Computed values

When Cs<sub>2</sub>AgAlCl<sub>6</sub> [Fm-3m] (carriers: both) is calculated with PBEsol, with HSE06's band energies, the electron mobility μ<sub>e</sub> along the most favorable axis, from full electron–phonon matrix elements is 37 cm²/(V s), the n-type weighted mobility μ<sub>n</sub>(m<sub>d</sub>*/m<sub>0</sub>)^(3/2) is 7 cm²/(V s), the electron transport relaxation time τ<sub>e</sub> is 7 fs, the absolute value of the Seebeck coefficient S at n = 10¹⁸ cm⁻³ (n-type, same model) is 340 μV K⁻¹, the share of electron resistivity from LA and TA phonon scattering (nearest 5%) is 0.00 % and the HSE06 electron DOS effective mass is 0.33 m_e.

We ran perturbation theory (r2SCAN) on stannite Cu<sub>2</sub>ZnSiTe<sub>4</sub> and found that its high-frequency dielectric constant used as input to AMSET is 11.2.

We ran r2SCAN, an upper bound on CdBeS<sub>2</sub> [Pna2<sub>1</sub>] and found that its ferroelectric double-well depth is 194.4 meV atom⁻¹ and its polarization switching barrier is 194.4 meV atom⁻¹.

When GaSn<sub>2</sub>Bi [I-42d] is calculated with DFT (r2SCAN), the ρ<sub>calc</sub> is 6.33 g/cm³, the energy relative to the most stable decomposition products is 50 meV atom⁻¹, the cohesive energy (E<sub>coh</sub>) is 2.87 eV per atom and the DOS(E<sub>F</sub>) is 0.09 per eV per atom.

When GdInO<sub>3</sub> [Pnma] is calculated with DFT (r2SCAN), the ρ<sub>calc</sub> is 8.06 g/cm³, the energy relative to the most stable decomposition products is 26 meV atom⁻¹ and the cohesive energy (E<sub>coh</sub>) is 5.74 eV per atom.

We ran DFT (r2SCAN) on W5Mo7 [P2/m] and found that its ρ<sub>calc</sub> is 13.98 g/cm³, its energy relative to the most stable decomposition products is 6 meV atom⁻¹, its cohesive energy (E<sub>coh</sub>) is 6.60 eV per atom and its DOS(E<sub>F</sub>) is 0.50 per eV per atom.

When Nd<sub>3</sub>Bi<sub>2</sub>Se [P-3m1] is calculated with r2SCAN+rVV10, with independent particles, the Im(ñ) of the film at 193 nm is 2.16 and the film refractive index at 193 nm is 1.64.

When alpha-V2O5 [Pmmn] is calculated with Boltzmann equation in the hybrid HSE06+D3, the ratio of maximum to minimum directional lattice thermal conductivity at 300 K from the Boltzmann transport equation with HSE06 is 3.90, the coherence (tunnelling) conductivity normalised to total κ<sub>L</sub> at 300 K (HSE06 + BTE) is 5.21 %, the average phonon broadening relative to mode frequency at 300 K from the BTE with the HSE06 hybrid functional is 2.32 %, the phonon thermal conductivity κ<sub>ph</sub> in the direction where it is lowest, from the Boltzmann equation with HSE06 at 300 K is 2.69 W/mK and the orientation-averaged phonon thermal conductivity at 300 K calculated with the HSE06 hybrid functional is 6.5 W/mK. In the lab, V2O5 (Pmmn) shows a thermal conductivity of 4.4 W/(m K) (298 K).